DFT results

Within SevenNet-l3i5 (machine-learned potential), Li₅PS in P4/mmm (remark: without LO-TO splitting) is found to have a highest zone-center phonon frequency of 456 cm-1.